With ωB97M-V//r2SCAN+rVV10, we obtain for the reaction O-H* + Ti(NMe2)4 → O-Ti(NMe2)3* + HNMe2 (Ti(NMe2)4 = tetrakis(dimethylamido)titanium) on amorphous SiO2 with 4.1 OH per nm² (1.45 nm² cell) (remark: r2SCAN+rVV10 missed its lab check on barriers; a higher saddle may lie on the way; an unconfirmed saddle; one patch of a glass that a learned potential made; the saddle may be that of another motion; the slab has a lower form) a transition-state energy (relative to the separated reactants) of -1.34 eV and a largest barrier from a minimum on the path itself of 0.01 eV.
With rev-vdW-DF2//r2SCAN+rVV10, we obtain for the reaction [C5H14NSi]* + Hf(OiPr)4 → OiPr* + [C5H14NSi]Hf(OiPr)3* (Hf(OiPr)4 = tetraisopropoxohafnium) at a full inhibitor layer of (dimethylamino)trimethylsilane (bound by SiMe3(NMe2) → SiC5H14N* + ½ H2; 2.0 per nm²) on W (110), bare (1.48 nm² surface unit cell) (remark: not checked against measurements) a transition-state energy (relative to the separated reactants) of 1.84 eV, an activation barrier (from the adsorbed state) of 2.56 eV and a reaction energy (from the separated reactants to the adsorbed products) of 0.38 eV.
Calculations on the reaction Ti(NMe2)4 → Ti(NMe2)3* + NMe2* (Ti(NMe2)4 = tetrakis(dimethylamido)titanium) at a full inhibitor layer of bis(dimethylamino)dimethylsilane (bound by SiMe2(NMe2)2 → SiC6H17N2* + ½ H2; 1.9 per nm²) on bare Ru(0001) (1.57 nm² cell) with optB88-vdW//r2SCAN+rVV10 (remark: not checked against measurements; a structure isn't fully relaxed; from a constrained structure, not a true saddle; the inhibitors move aside, over an unknown barrier) yield a transition-state energy (relative to the separated reactants) of 1.91 eV, an activation barrier (from the adsorbed state) of 2.75 eV and a shift of the transition-state energy by the inhibitor (inhibited less uninhibited surface, each at its best site) of 4.19 eV.
Calculations on the reaction O-H* + HfCp(NMe2)3 → O-Hf(C5H5)(NMe2)2* + HNMe2 (HfCp(NMe2)3 = (cyclopentadienyl)tris(dimethylamido)hafnium) at a full inhibitor layer of pivalic acid (bound by tBuCOOH + OH* → C5H9O2* + H2O; 3.3 per nm²) on a-HfO₂ with an OH site density of 6.7 sites/nm² (1.19 nm² surface unit cell) with r2SCAN+rVV10 (remark: not checked against measurements; a surface atom is drawn up, over an unknown barrier; an unconfirmed saddle; one patch of a glass that a learned potential made) yield a transition-state energy (relative to the separated reactants) of 2.05 eV, an activation barrier (from the adsorbed state) of 2.71 eV and a shift of the transition-state energy by the inhibitor (inhibited less uninhibited surface, each at its best site) of 3.78 eV.
With optB88-vdW//r2SCAN+rVV10, we obtain for the reaction InCp → In* + C5H5* (InCp = (cyclopentadienyl)indium) on a-Al₂O₃ with an OH site density of 7.2 sites/nm² (1.11 nm² surface unit cell) (remark: r2SCAN+rVV10 missed its lab check on barriers; a higher saddle may lie on the way; one patch of a glass that a learned potential made; other bonds change too; the slab has a lower form) a transition-state energy (relative to the separated reactants) of -0.08 eV.
Calculations on the reaction [C5H7O2]* + Mo(NMe2)4 → NMe2* + [C5H7O2]Mo(NMe2)3 (Mo(NMe2)4 = tetrakis(dimethylamido)molybdenum) at a full inhibitor layer of acetylacetone (enol) (bound by Hacac + NH2* → C5H7O2* + NH3; 3.4 per nm²) on amorphous Si3N4 with 4.3 NH2 and 4.3 NH per nm² (1.16 nm² cell) with HSE06-D3(BJ)//r2SCAN+rVV10 (remark: not checked against measurements; from a constrained structure, not a true saddle; its edge-sharing tetrahedra may be unusually reactive; one patch of a glass that a learned potential made; the slab has a lower form) yield a transition-state energy (relative to the separated reactants) of 5.23 eV and an activation barrier (from the adsorbed state) of 5.78 eV.